DFT results

Mg2CdTe3 [Cc]
functional: HSE06+D3
volume: 32.5 Å³ per atom

Ti2V2C3 [C2/m], (001) surface
functional: DFT (PBEsol)
work function: 3.68 eV